Crystal, Space group, System, Theory, Remark, Result
gas-phase dissociation BMe3(NCMe) → BMe3 + MeCN, -, NCMe: acetonitrile, CCSD(T)//ωB97X-D3(BJ), not checked against measurements, dissociation energy at 0 K 0.15 eV
"loss of one H atom from adsorbed CH3CH2CH2CH2 to the Rh(111) surface, leaving CH3CH2CHCH2* and H*", -, -, rev-vdW-DF2, not checked against measurements, "surface reaction energy ΔE, each adsorbate in its own cell -0.38 eV"
Ru, P63/mmc, "solute Mo on the (0001) surface, unreconstructed, with the A step (close-packed, with a square microfacet), on the vicinal (01-19) surface with terraces 10.5 Å wide on average, between A and B steps in turn, one Mo per 8.1 Å of step, with Mo in place of a top-layer Ru atom at the step's foot", RPBE on rescaled PBEsol geometries, -, μ(Mo) 0.0 Bohr magnetons
"1T-HfS2 (monolayer, free-standing), defect: In adatom", -, -, r2SCAN+rVV10, -, stable charge state at midgap Fermi level 1 e
hafnia, -, "PKA on the O sublattice, monoclinic baddeleyite structure, axes a < b < c, β = 99°, bonded to 4 Hf, 192-atom cell at 0 K, kicked along [-1 0.34 0.28], 20° from pointing at a bonded neighbour, on a line that passes 0.7 Å from the Hf atom 2.0 Å ahead, one trajectory after a recoil of 29.7 eV", r2SCAN molecular dynamics, the pseudopotentials are a few % off in the closest collision, distance of the primary knock-on atom (PKA) from its initial position at 311.86 fs 3.20 Å; distance of the primary knock-on atom (PKA) from its initial position at 469.35 fs 3.21 Å; distance of the primary knock-on atom (PKA) from its initial position at 701.85 fs 3.17 Å
reaction Al(CH3CH(CH2)CH3)3I* → Al(CH3CH(CH2)CH3)2I* + CH3CH(CH2)CH3* on Al-terminated θ-CuAl2(001), -, -, rev-vdW-DF2, this method puts whole depositions too far uphill, "surface reaction energy ΔE, each adsorbate in its own cell -0.46 eV"
pair of neutral Ca and Cd atoms in vacuum, -, lowest-energy electronic solution found, scalar-relativistic r2SCAN, -, HOMO level at 2 Å separation -3.35 eV; HOMO level at 2.2 Å separation -3.16 eV; HOMO level at 2.4 Å separation -2.98 eV; HOMO level at 2.6 Å separation -3.35 eV; HOMO level at 2.8 Å separation -3.41 eV; HOMO level at 3 Å separation -3.48 eV
pair of neutral Si and Pt atoms in vacuum, -, "lowest electronic state found, relative to the separated-atom limit", scalar-relativistic PBE0, "not checked against measurements; lacks spin-orbit coupling, which matters here", interatomic potential energy U(r) at r = 0.9 Å 194.4 eV; interatomic potential energy U(r) at r = 1 Å 120.0 eV; interatomic potential energy U(r) at r = 1.1 Å 73.48 eV; interatomic potential energy U(r) at r = 1.2 Å 44.29 eV; interatomic potential energy U(r) at r = 1.3 Å 25.51 eV; interatomic potential energy U(r) at r = 1.4 Å 13.56 eV
gas-phase dipolar dissociation e⁻ + Ru(C2H4)(CO) → Ru(CO)⁻ + C2H4⁺ + e⁻, -, -, B2GP-PLYP-D3(BJ)//ωB97X-D3(BJ), not checked against measurements; a ground state's spin is unsure; spin-contaminated, 0 K thermochemical limit for the reaction 10.92 eV
reaction SiCl3OH* → SiCl3* + OH* on Ru/Si-terminated CsCl-type RuSi(110), -, -, optB88-vdW//rev-vdW-DF2, not checked against measurements, "surface reaction energy ΔE, each adsorbate in its own cell -0.53 eV"
amorphous In-Zn-O with In:Zn = 1:3, -, "O atom (neighbours Zn at 1.99 Å (which has 4 O), Zn at 1.99 Å (4 O), Zn at 2.08 Å (4 O), In at 2.08 Å (4 O); 2.57 Å from the defect) at interstitial H (charge -1; as H on metal; nearest metals Zn at 1.7 Å, Zn at 1.7 Å, Zn at 2.6 Å, In at 3.0 Å and Zn at 3.1 Å)", LAK on r2SCAN geometries, such values missed their lab check; a learned potential made the glass; usually not the lowest form at this charge; includes a lasting rearrangement of the glass, ¹⁷O C_Q -1.69 MHz; quadrupolar asymmetry 0.22
low-density a-InGaZnO4 (ρ = 5.53 g/cm³), -, "O atom (neighbours Ga at 1.83 Å (which has 4 O), Ga at 1.88 Å (4 O), Zn at 2.07 Å (5 O); 3.77 Å from the defect) at an O vacancy (charge 0; the missing O was bonded to 1 In, 2 Ga and 1 Zn; nearest metals Zn at 1.5 Å, Ga at 1.7 Å, Ga at 2.3 Å, In at 2.4 Å and Ga at 3.7 Å)", r²SCAN, such values missed their lab check; a learned potential made the glass, ¹⁷O C_Q 4.95 MHz; quadrupolar asymmetry 0.83
the gas-phase dissociative electron attachment e⁻ + YI3 → YI2⁻ + I, -, -, B2GP-PLYP-D3(BJ)//ωB97X-D3(BJ), not checked against measurements, 0 K thermochemical limit for the reaction 2.13 eV
α-cristobalite SiO2(101) with 4.9 single silanols per nm², -, "band of the Si-O stretch of OH bonded to Si (mixed with the bend of OH bonded to Si; motion of the slab's own bonds; the lower in wavenumber of 2 such; 2 modes per cell) at the reacting site before the step O-MoCl4* + H2O → O-MoCl3(OH)* + HCl (earlier: MoCl5 binds at O-H and loses Cl as HCl), 1.6 nm² cell", r2SCAN+rVV10, -, mean length of the bonds involved in the stretch 1.626 Å; axial component of the bond's Cartesian interatomic force constant 26.7 eV/Å²; contribution of the assigned motion to the band 51 %
"acetylacetone (enol) adsorbed on fluorinated monoclinic ZrO2(-111), with 18.0 F per nm²", -, "coverage 0.75 per nm², intact", HSE06-D3//r2SCAN+rVV10, "not checked against measurements; the surface is metastable, as it has a lower form; a bond of the surface opens", "E_slab+ads − E_slab − E_ads,free -1.46 eV"
amorphous In-Ga-Zn oxide (In:Ga:Zn = 1:3:2), -, "O atom (bonded to 1 In, 1 Ga and 1 Zn; 3.66 Å from the defect) at an O vacancy holding one H (charge -1; as H on metal; the missing O was bonded to 1 In and 2 Ga; nearest metals Ga at 1.8 Å, Ga at 2.0 Å, Ga at 2.8 Å, In at 3.0 Å and Zn at 3.3 Å)", r²SCAN, "not checked against measurements; a learned potential made the glass; metals trap two of the electrons, and in HSE06 such forms are almost never as stable as charge +1; includes a lasting rearrangement of the glass; without the cell's charged background, about 0.2 eV higher per unit of positive charge; with the core hole its sign may differ", initial-state oxygen 1s core-electron binding energy minus its mean value in the film without defects -0.20 eV; change in the atom's initial-state O 1s binding energy on introducing the defect -0.21 eV
clean (100) facet of TiN, -, "ordered monolayer of the carboxylic acid C11H5F17O2 (R-COOH → RCOO* + ½ H2, R = 1H,1H,2H,2H-perfluorodecyl)", r2SCAN+rVV10 on rev-vdW-DF2 geometries, "not checked against measurements; a small difference, which magnifies errors", "incremental reaction energy per added molecule (2.80 → 3.20 nm⁻², negative if exothermic) -3.7 eV; incremental reaction energy per added molecule (3.20 → 3.74 nm⁻², negative if exothermic) -3.6 eV"
diamond-cubic Ge, Fd-3m, interstitial Mn, r2SCAN with HSE06 band edges, an unsure finite-size correction; a lower state may be missing; a charge may not be stable; such peaks were too low in GaN; this method missed its lab check on levels, emission maximum assuming radiative electron capture by a center of charge +2 0.40 eV
amorphous In-Zn-O with In:Zn = 2:1, -, "O atom (bonded to 4 In; 3.62 Å from the defect) at interstitial H (charge -1; as a hydroxyl; nearest metals Zn at 2.6 Å, In at 2.7 Å, In at 2.8 Å, Zn at 2.9 Å and In at 3.1 Å)", r²SCAN, "not checked against measurements; a learned potential made the glass; it may ionize in a larger cell; metals trap two of the electrons, and in HSE06 such forms are almost never as stable as charge +1; without the cell's charged background, about 0.2 eV higher per unit of positive charge; with the core hole its sign may differ", initial-state oxygen 1s core-electron binding energy minus its mean value in the film without defects -0.17 eV; change in the atom's initial-state O 1s binding energy on introducing the defect 0.02 eV
amorphous In-Ga-Zn oxide (In:Ga:Zn = 4:2:3), -, "O atom (bonded to 3 In; 2.45 Å from the defect) at an O vacancy holding two H (charge 0; as two H on metals; the missing O was bonded to 2 In and 2 Ga; nearest metals Ga at 1.7 Å, Ga at 2.2 Å, In at 2.4 Å, In at 2.4 Å and Zn at 3.6 Å)", LAK on r2SCAN geometries, such values missed their lab check; a learned potential made the glass, ¹⁷O C_Q 5.45 MHz
the gas-phase reaction Mg(NHMe)2 → Mg(NHMe) + NHMe, -, -, a collision-limit estimate on CCSD(T)//PBE0-D3(BJ), not checked against measurements, log10 of an upper bound on the high-pressure rate constant in s⁻¹ at 200 °C -15.9; log10 of an upper bound on the high-pressure rate constant in s⁻¹ at 300 °C -9.9; log10 of an upper bound on the high-pressure rate constant in s⁻¹ at 400 °C -5.6
second transition state in the aqueous cleavage of the Ge-O bond of GeCl2(OH)-OGeH3 (a cluster model of GeO2) by acid hydrolysis with H3O⁺, -, "3 further explicit waters, etchant at 1 mol/L, associative path; at this point: H transfer", ωB97M-V/SMD//B3LYP-D4, -, Ge(central)–O(leaving) Wiberg index 0.62; IAO net charge q(Ge) of the central atom 1.45 e; charge of the departing O atom in the intrinsic atomic orbital basis -0.80 e
aqueous cleavage of the Si-O bond of Si(OSiH3)2(SiH3)-OSiH3 (a cluster model of silicon's native oxide) by HF, -, "plus 3 explicit H2O, etchant conc. 1 M, proceeding associatively", r2SCAN-D4/SMD//B3LYP-D4, this method missed its lab check, free energy of the pre-reaction complex with respect to the isolated reactants at 25 °C 37.8 kJ/mol; G(TS1) − ΣG(isolated reactants) at 25 °C (Si–F bond formation and 2 H transfers) 50.6 kJ/mol; Gibbs free energy of the intermediate (adduct) relative to the separated reactants at 25 °C 46.8 kJ/mol; Gibbs free energy of TS2 (Si–O bond cleavage with H transfer) relative to the separated reactants at 25 °C 50.3 kJ/mol; ΔG_PC relative to isolated reactants (T = 25 °C) 30.4 kJ/mol
"Si(111), with one H on each top Si atom", -, "etch step (*Si)3Si• + NF3(g) → (*Si)3SiF + NF2(g) (the dangling bond taking F from NF3), 1.15 nm² cell", HSE06-D3(BJ)//r2SCAN+rVV10 with a ωB97M-V cluster correction, r2SCAN+rVV10 missed its lab check on barriers; semilocal DFT tends to lower or remove radicals' barriers, "E_a (from the adsorbed state) 0.36 eV; transition state energy E_TS referenced to the free reactants 0.24 eV; activation energy of the reverse reaction starting from the adsorbed products 3.67 eV; maximum energy increase from any state to any later state along the reaction path, counting desorption 0.36 eV"